Calculated properties

corundum (alumina), point defect Rh(Al), charge -3, spin 1/2, about C1 symmetry, nucleus: Al with 6 O at 1.77 to 2.04 Å, 3.02 Å from the atom with the most spin; PBEsol on HSE06 geometries (remark: this charge is never the stable one); ²⁷Al nuclear quadrupole coupling constant (NQCC): -6.82 MHz; local spin population from Voronoi analysis: 0.001 electrons
GaAs in F-43m, ordered alloy with Bi on 1 of 8 As sites, neutral Ga8As7Bi cell of symmetry F-43m, in tension along [111], other stresses relaxed; r²SCAN; dilatation at 15% applied strain in tension: 11.7 %; dilatation at 16.2% applied strain in tension: 12.9 %; dilatation at 17.5% applied strain in tension: 14.1 %
Cl-terminated Si(100)-(2×1), one Cl per dimer atom, etch step (*Ge)SiCl3 + *Si-Cl → *Ge-*Si + SiCl4(g), where the two that stay were already bonded before the step (SiCl4 leaving, with a neighbour's Cl; once the site has reacted with 2 Cl2; Ge in place of two of the site's Si neighbours), cell area 1.18 nm²; RPBE//r2SCAN+rVV10 (remark: r2SCAN+rVV10 missed its lab check on desorption; a better way to the gas may need less; includes the strain of a crowded layer); desorption energy of the volatile product: -0.89 eV
polar orthorhombic (Pca21) ZrO2 with Ce on 12.5% of the cation sites, (111) film at 0% biaxial strain, one quasi-random Zr28Ce4O64 cell, uniform polarization reversal with oxygen crossing the cation planes, through Pbcm; r2SCAN+rVV10 (remark: not checked against measurements); polarisation switching barrier: 132.9 meV per formula unit; E_reversed − E_initial (dopants fixed in place): -0.2 meV per formula unit; spontaneous polarisation along c, taken as half the switched charge: 70.8 μC/cm²; spontaneous polarization along the film normal: 41.2 μC/cm²
atomic Sn incorporated interstitially in silicon-rich a-SiN:H ([H] = 13 at.%), 0 charge state, average over supercells; DD-PBE0 on r2SCAN geometries (remark: not checked against measurements; the glass is a bond-switching model; a lower path may be missing); E_m (10 Å, from lowest-energy site): 4.67 eV
O-site F in amorphous Ga-Zn mixed oxide ([Ga]:[Zn] = 5:1), site: O, original bonds: O–Ga 1.85 Å, O–Ga 1.86 Å, O–Ga 1.96 Å; HSE06 (relaxed in HSE06) (remark: a learned potential made the glass; not checked against measurements; one site in one model; one of its charges may have a lower form; may include the glass's own relaxation; includes a lasting rearrangement of the glass); (+/−) CTL below the CBM: -0.32 eV
splitting of an adsorbed O2 molecule into 2 O adatoms on O-precovered Rh(211), initial O coverage 7.5 nm⁻², A = 1.07 nm²; rev-vdW-DF2 (remark: this method missed its lab check on clean surfaces' barriers; an adsorbed state may be short-lived; the layer rearranges into a higher form than its reference, and a lower one may exist; no saddle, as the path falls straight to the products); barrier along the proposed path, relative to the adsorbed reactant: 0.05 eV
adsorbate-free RuAl(110), ordered monolayer of the carboxylic acid C9H18O2 (R-COOH → RCOO* + ½ H2, R = octyl), surface density 3.19 molecules per nm², 2 in each cell; BEEF-vdW on rev-vdW-DF2 geometries (remark: not checked against measurements; r2SCAN+rVV10's magnetism here may be an artefact); monolayer formation energy per molecule from the uncoated substrate and the vapor (negative values favorable): -1.57 eV; φ (uncoated substrate): 4.91 eV
gaseous Sc(OEt)3, name: triethoxoscandium; B2GP-PLYP-D3(BJ)//ωB97X-D3(BJ) (remark: not checked against measurements); vertical ionisation energy (VIE): 9.45 eV; adiabatic ionisation energy: 8.81 eV; electron affinity (vertical): 0.08 eV; adiabatic electron affinity: 0.20 eV; anion VDE: 0.62 eV
fluorinated m-HfO2(-111), F areal density 18.3 × 10¹⁴ cm⁻², reaction Hf* + 4 F* + 2 Hhfac(g) → Hf vacancy + HfF2(hfac)2(g) + 2 HF(g) at a top Hf atom (originally bonded to 6 F; already out on the surface, 6.3 Å from its lattice site), for a reconstructed variant of the surface, lateral cell area 1.31 nm²; HSE06-D3(BJ)//r2SCAN+rVV10 (remark: r2SCAN+rVV10 missed its lab check on which materials etch; the surface has many rebuilt forms, and lower ones may exist; the surface is metastable, as it has a lower form); overall reaction energy per removed atom: 2.02 eV
clean NiSi(010) slab (Miller indices referred to the Pnma cell with b shortest), intact adsorbed tBuOH, coverage 0.89 × 10¹⁴ cm⁻²; r2SCAN on r2SCAN+rVV10 geometries (remark: the thin slab distorts; the surface is metastable, as it has a lower form); surface work function in the presence of the adsorbate: 3.64 eV
[Ru(CH2N5)(CH3N5)(OH)2(H2O)2] dissolved in water, octahedral, doublet, ligand bound by 2 ring N, protonated at ring N; ligand, in any protonation state: 5-aminotetrazolate; B3LYP-D4/C-PCM with no outer waters; shortest bond length from Ru to the ligand's ring N: 2.041 Å; longest bond length from Ru to the ligand's ring N: 2.096 Å; shortest Ru–OH bond length: 1.949 Å; largest Ru–O(hydroxido) bond distance: 1.968 Å; shortest Ru–OH2 bond length: 2.154 Å; maximum Ru–O(water) bond length: 2.160 Å
monoclinic gallium oxide, point defect P(O), O site with 4 Ga ligands, mean bond length 2.01 Å, net spin moment 1 μB when the charge is +4 and 0 μB when it is +3; r²SCAN (remark: it has rearranged away from the named sites; one charge is never the lowest (negative U); the same atoms are lower as another defect; an unsure charge correction; one vibration describes it poorly; the host also self-traps holes; such barriers missed their lab check, and real ones can be far lower); classical hole trapping barrier from configuration-coordinate potential energy curves, defect charge +3 before capture: 0.07 eV; hole capture barrier from Marcus theory (initial charge state +3): 0.09 eV
bare TiN(100), F atom (bonded to Ti of the surface; one of 2 alike) of the adsorbed product of the step WF5* → WF4* + F* (earlier: WF6 dissociates at its bond to F), coverage 0.86 per nm²; r2SCAN+rVV10 (remark: the product may have lower forms); r(F_ads–Ti_surf): 1.79 Å; Δz above the uppermost heavy atom of the adsorbate-free surface: 2.0 Å
a-InGaZnO4 (low density, 5.53 g/cc), Ga atom (neighbours O at 1.84, 1.84 and 1.89 Å; H at 1.60 Å; nearest metal Ga at 3.07 Å; 1.6 Å from the defect) at an O vacancy holding one H (charge 0; as H on metal; the missing O was bonded to 1 In, 1 Ga and 1 Zn; nearest metals Ga at 1.7 Å, Zn at 2.2 Å, In at 2.3 Å, Ga at 2.8 Å and Ga at 3.3 Å); HSE06 on r2SCAN geometries (remark: not checked against measurements; a learned potential made the glass; it may ionize in a larger cell; this method's Ga and In couplings were 30 to 70% too small in two measured radicals; the isotropic part lacks core polarization; this form is never the stable one in HSE06); ⁶⁹Ga Fermi-contact hyperfine constant: 289 MHz; ⁶⁹Ga hyperfine tensor eigenvalue closest to zero: 275 MHz; intermediate-magnitude principal value of the ⁶⁹Ga hyperfine tensor: 275 MHz; gallium-69 principal hyperfine parameter A of largest magnitude: 315 MHz
4H-silicon carbide, vanadium substituting for silicon neighboring silicon on the carbon site, 4H polytype, charge -1, C3v symmetry, atom: the defect's Si, with 3 Si and 1 V as neighbours; HSE06 at r2SCAN's lattice; largest wavenumber from the one-atom partial Hessian (rest of the lattice frozen): 479 1/cm
H3O⁺ attack on SiHF2-SiH3 (a molecular model of silicon) in water with hydrolysis of the Si–Si bond, 3 additional explicit waters, etchant concentration 1 mol/L, direct mechanism with no adduct formation, alternative to the lowest-energy path located; ωB97M-V/C-PCM//B3LYP-D4 (remark: this method missed its lab check; probably too high, as the hydronium must stay beside the bond); free energy of activation ΔG_act (25 °C, max. rise from reactants or any prior minimum): 186.5 kJ/mol
amorphous multicomponent oxide with In, Ga and Zn cations in a mole ratio of 1:3:6, O atom (neighbours Zn at 1.85 Å (which has 3 O), Zn at 2.03 Å (4 O), Zn at 2.07 Å (4 O), In at 2.18 Å (5 O)), defect-free, melt-quenched sample 8; r²SCAN (remark: not checked against measurements; a learned potential made the glass); initial-state contribution to the O 1s binding energy shift from the average over O atoms in the defect-free film: 0.08 eV
Sc adatom on free-standing h-BN monolayer containing a four-atom nanopore (one N and its three nearest neighbours) with one H attached to each of its 6 rim atoms, at its final position after adsorption; r2SCAN+rVV10 (remark: this method missed its lab check); out-of-plane distance from the center plane of the sheet: 2.52 Å
SiH2(NHtBu)2 adsorbed on a free monolayer of MoS2, with one top S in 16 missing, coverage 0.72 per nm², intact; ωB97M-V//r2SCAN+rVV10 (remark: not checked against measurements); adsorbate binding energy E_b (more negative = stronger binding): -0.85 eV
the aqueous cleavage of the Ge-Si bond of Ge(OH)3-SiH3 (a cluster model of SiGe) by water (helped by H3PO4), 3 further explicit waters, etchant at 1 mol/L, direct path with no adduct; PBE0-D3(BJ)/SMD//B3LYP-D4 (remark: this method missed its lab check); free energy of the pre-reaction complex with respect to the isolated reactants at 25 °C: 9.1 kJ/mol; Gibbs free energy of the transition state (Ge–O formation, Ge–Si cleavage, 3 H transfers) relative to the separated reactants at 25 °C: 171.9 kJ/mol; Gibbs free energy of the product complex relative to the separated reactants at 25 °C: 2.5 kJ/mol
alpha-quartz GeO2 in P3121, Al on Ge's site next to F on O's site, charge -1, spin 1/2, about C1 symmetry, nucleus: O with 2 Ge at 1.72 to 1.79 Å, 1.79 Å from the atom with the most spin; r2SCAN on HSE06 geometries (remark: this charge is never the stable one; in a test radical the isotropic part was over 25% off the all-electron value); isotropic hyperfine interaction with the oxygen-17 nucleus: -96.5 MHz; ¹⁷O anisotropic HFCC A_aniso (A∥ = A_iso + 2A_aniso): -9.92 MHz
ordered In0.25Al0.75P in P-43m, #215, point defect C(Al), chemically ordered alloy; r2SCAN with HSE06 band edges (remark: such peaks were too low in GaN; this method missed its lab check on levels); luminescence peak if a centre of charge 0 captures a hole radiatively: 0.73 eV
BaTiO3/BaSnO3 superlattice (perovskite structure, (001) orientation), 2 and 2 cation planes in turn, stress-free, space group Amm2, pseudocubic axes a ≤ b; PBEsol on r2SCAN+rVV10 geometries (remark: not checked against measurements); average tin Born charge along a: 4.45 e; average Z*_bb(Sn): 4.45 e; ⟨Z*_cc⟩ of Sn: 5.02 e; average oxygen Born charge along a: -2.59 e; average Z*_bb(O): -2.59 e; ⟨Z*_cc⟩ of O: -2.73 e
reaction Hf(NH3)CpCl2* → Hf(HCl)(NH2)CpCl* on Hf/N-terminated HfN(100); RPBE//rev-vdW-DF2 (remark: this method puts whole depositions too far uphill); energy change of the surface reaction, each species adsorbed on its own: 1.52 eV
8-formula-unit perovskite CaTiO3 cell containing 1 Ga and 1 Ta in place of Ti atoms, most stable configuration found, fully relaxed, P1 symmetry, pseudocubic a ≤ b ≤ c; r2SCAN+rVV10 (remark: not checked against measurements); cell parameter a: 3.813 Å; b lattice parameter: 3.824 Å; unit-cell dimension c: 3.826 Å; volume per formula unit: 55.77 Å3; mean bridging-anion bond angle between neighbouring octahedra: 153.7 °; largest deviation of α, β or γ from 90°: 1.0 °
Rh atom dissolved interstitially in amorphous Na2Si2O5, q = +3, E_F = E_g/2 above the VBM, average of the lowest-energy sites of all cells; r²SCAN (remark: not checked against measurements; a learned potential made the glass); solution energy with bulk rhodium as the reference state: 4.93 eV; solution energy relative to a free rhodium atom: -0.47 eV
clean Cu(111), O atom (bonded to C; O-C 1.14 Å; one of 2 alike) of intact adsorbed Co2(CO)8, coverage 1.14 × 10¹⁴ cm⁻²; r2SCAN on r2SCAN+rVV10 geometries (remark: at best metastable, as a reacted form is lower); Bader charge on O in the ground state: -1.11 e
In-Zn-O in the amorphous phase (In:Zn at. ratio 1:1), In atom (neighbours O at 2.10, 2.14, 2.20, 2.23, 2.26 and 2.39 Å; nearest metal Zn at 2.89 Å; 5.44 Å from the defect) at an O vacancy holding one H (charge 0; as H on metal; the missing O was bonded to 1 In and 2 Zn; nearest metals Zn at 1.8 Å, Zn at 1.9 Å, In at 2.7 Å, Zn at 3.2 Å and Zn at 3.7 Å); r²SCAN (remark: not checked against measurements; a learned potential made the glass; this method's Ga and In couplings were 30 to 70% too small in two measured radicals; the isotropic part lacks core polarization; this form is never the stable one in HSE06); ¹¹⁵In isotropic hyperfine coupling constant: 39.4 MHz; principal value of A(¹¹⁵In) with the smallest magnitude: 38.4 MHz; ¹¹⁵In hyperfine coupling tensor principal component (intermediate in magnitude): 38.9 MHz; largest-magnitude eigenvalue of the In-115 hyperfine matrix: 40.9 MHz
HfC in Fm-3m, Mg migration by the interstitial mechanism; r²SCAN (remark: not checked against measurements); migration energy for three-dimensional diffusion: 1.62 eV; transition-state solution energy of Mg, highest saddle, vs. elemental bulk Mg: 9.31 eV
Si dangling bond (backed by two Si and one O) with added S near the interface of SiO2 on Si0.75Ge0.25(001) strained to Si, in the Si0.75Ge0.25, 0.8 Å away from interface 2; HSE (remark: one site in one model; the site was built around H, so may be tight; a lower structure may be missing; the passivant also bonds to other atoms; not checked against measurements); E_bind of S (isolated-atom reference, positive = stable against loss of the atom), same charge +1 with and without the atom: 3.10 eV; E_bind of S (isolated-atom reference, positive = stable against loss of the atom), same charge 0 with and without the atom: 2.97 eV; E_bind of S (isolated-atom reference, positive = stable against loss of the atom), same charge -1 with and without the atom: 3.69 eV; binding energy (BE) relative to gas-phase atomic S (E_F − E_VBM = 0 in Si0.75Ge0.25, positive means bound): 3.10 eV; S removal energy referenced to the free atom at E_F = (E_c + E_v)/2 of Si0.75Ge0.25 (positive if bound): 3.09 eV; sulfur binding energy referenced to the isolated atom in the n-type limit (Fermi energy at the CBM of Si0.75Ge0.25, positive if favorable): 3.55 eV
amorphous HfOF2, reaction Hf(acac)* + F* + Sn(acac)2(g) → Hf(acac)2* + SnF(acac)(g) at a top Hf atom (originally bonded to 6 F), cell area 1.39 nm²; HSE06-D3(BJ)//r2SCAN+rVV10 (remark: not checked against measurements; a state may be metastable; one site of one small amorphous model); ΔE of ligand uptake: -0.63 eV